Task: estimate the r2SCAN result for MoAlSb in I4mm.
Answer: unit-cell parameter a 3.453 Å, lattice constant c 8.583 Å, mass per unit volume 7.942 g/cm^3, mean nearest-neighbour distance 2.771 Å and minimum atomic pair distance r_min 2.760 Å

Task: estimate the PBEsol result for the (100) face of Ti8ZnSb2 in C2/m (d_slab = 13.5 Å).
Answer: DOS within ~0.2 eV of E_F 1.306 states/eV per atom

Task: estimate the PBEsol result for a thin (010)-oriented layer of MgTe (roughly 14 angstroms thick).
Answer: unit-cell parameter a 4.531 Å, b-axis lattice constant 6.786 Å, mean nearest-neighbour distance 2.761 Å and thickness d from the bottommost to the topmost atom 11.79 Å

Q: What does HSE06 give for the (10-11) surface of MgBe2N2 in P-3m1 (11.4 Å film)?
A: The mean nearest-neighbour distance is 1.821 Å, the distance between the top and bottom atomic planes of the slab is 9.947 Å and the minimum atomic pair distance r_min is 1.679 Å.